DFT results

[GGA-PBEsol] clean 2×1-reconstructed Si(001) surface, band of the Ge-Si stretch of SiH2 bonded to C and Ge (one mode per cell) at the reacting site after the step SiH3CH3(g) → SiH2CH3* + H* (at neighbouring atoms of two dimers in one row (bare Si and bare Ge)), 2.4 nm² cell (remark: the product may have lower forms): bond length averaged over the stretching bonds = 2.378 Å
[rev-vdW-DF2] OH-terminated α-Al2O3(0001) with 15.3 bridging OH nm⁻², band of the O-H stretch of OH bonded to two Al (the higher in wavenumber of 2 such; 3 modes per cell) at the reacting site before the step O-H* + HfI4 → O-HfI3* + HI, 1.4 nm² cell: bond length averaged over the stretching bonds = 0.968 Å
[GGA-PBEsol] α-cristobalite SiO2(101) with 4.9 single silanols per nm², band of the antisymmetric Si-O stretch of O bonded to two Si (one mode per cell) at the reacting site after the step O-H* + SiPh(OMe)3 → O-SiPh(OMe)2* + MeOH, 1.6 nm² cell (remark: the product may have lower forms): bond length averaged over the stretching bonds = 1.622 Å
[rev-vdW-DF2] (OH + H)/Ge(100)-(2×1) with one pair on every dimer and all pairs oriented alike along the row, band of the antisymmetric N-C stretch of CH3 bonded to N (mixed with the skeletal bend at Hf bonded to three N and O; 3 modes per cell) at the reacting site after the step O-H* + Hf(NMe2)4 → O-Hf(NMe2)3* + HNMe2, 1.3 nm² cell (remark: the product may have lower forms): bond length averaged over the stretching bonds = 1.456 Å
[rev-vdW-DF2] hydroxylated m-HfO2(-111) surface (OH coverage: 2.3 nm⁻² terminal, 2.3 nm⁻² bridging), band of the C-C stretch of CH3 bonded to C (mixed with the skeletal bend at Zn bonded to C and two O; one mode per cell) at the reacting site after the step O-H* + ZnEt2 → O-ZnEt* + C2H6, 1.3 nm² cell (remark: the product may have lower forms): bond length averaged over the stretching bonds = 1.538 Å
[r2SCAN+rVV10] β-Si3N4(0001) with 6.0 NH2 and 6.0 NH per nm², band of the C-H stretch of CH3 bonded to N (the 2nd highest in wavenumber of 4 such; one mode per cell) at the reacting site after the step N-H* + Hf(NEtMe)4 → N-Hf(NEtMe)3* + HNEtMe, 1.5 nm² cell (remark: the product may have lower forms): bond length averaged over the stretching bonds = 1.094 Å, bond-projected interatomic force constant in Cartesian coordinates = 29.2 eV/Å²